vdW-DF2 predicts that a (101) slab of Fe2Si [P4/mmm] (d_slab = 10.5 Å) has an E_vac − EF of 4.4 eV. LDA predicts that a Ti-on-Bi substitution (next to 3 Bi) in sulphotsumoite (Bi3STe2) (substituted fraction x = 1/18) (remark: doubtful) has a net μ_spin per cell of 0.000 Bohr magnetons and a highest spin moment of any atom of 0.000 Bohr magnetons. HSE03 predicts that a Fe-on-Mn substitution in MnTe2 [P-3m1] (substituted fraction x = 1/9) (remark: doubtful: the k-mesh, or the interpolation on it, may be too coarse) has a net μ_spin per cell of 26.3 Bohr magnetons. r2SCAN predicts that a neutral Al-on-Zr antisite (site 1 of 3) in Al2C2CrZr3 [P3m1] (simulation box of 32 atoms) has an electronic DOS in a window of about ±0.4 eV centered on the Fermi energy of 0.381 states/eV per atom, a spin polarization near EF of 10.65 %, a net μ_spin per cell of 8.018 Bohr magnetons and a highest spin moment of any atom of 2.234 Bohr magnetons.